Q: What does GGA-PBEsol give for BGaNP (P3m1)?
A: The lowest optical phonon frequency at Γ (imaginary shown as negative) is 156.1 cm^-1.

Task: estimate the MACE-MPA-0 (machine-learned potential) result for AsLaO3 (P2_1/m).
Answer: lowest optical phonon frequency at Γ (imaginary shown as negative) 27.55 cm^-1

Task: estimate the LDA result for F3In (Pm-3m) (-2% (110) biaxial strain) (remark: doubtful).
Answer: lowest optical phonon frequency at Γ (imaginary shown as negative) 92.74 cm^-1

Task: estimate the non-SCC DFTB (tight binding) result for orthorhombic tridymite (SiO2) (C2221).
Answer: lowest optical phonon frequency at Γ (imaginary shown as negative) 57.31 cm^-1

Q: What does r²SCAN give for GaIn5N6 (Pmm2)?
A: The lowest optical phonon frequency at Γ (imaginary shown as negative) is 66.29 cm^-1.

Q: What does PET-OMat-S (machine-learned potential) give for Sb4Ta3Zr3 (Amm2)?
A: The lowest optical phonon frequency at Γ (imaginary shown as negative) is 63.86 cm^-1.

Task: estimate the GGA-PBEsol result for Sn2SO5 (C2/m).
Answer: lowest optical phonon frequency at Γ (imaginary shown as negative) 45.55 cm^-1

Task: estimate the PET-OMAD-S (machine-learned potential) result for MoO4Rb2 (Fd-3m).
Answer: lowest optical phonon frequency at Γ (imaginary shown as negative) 35.97 cm^-1